Computed values

Crystal  Space group  Case  Theory  Remark  Result
tetragonal Fe2Ni9Pb  P4/mmm  -  optB88-vdW  doubtful: it includes the strain energy of another functional's geometry  formation energy 0.02 eV/atom
CHf2Tl MAX phase  -  uniaxial strain ∥ [0001]: +3%  PBEsol  -  density of states within about 0.2 eV of the Fermi level 0.242 states/eV per atom; energy relative to the unstrained cell 9.652 meV/atom; uniaxial stress, positive in tension 6.332 GPa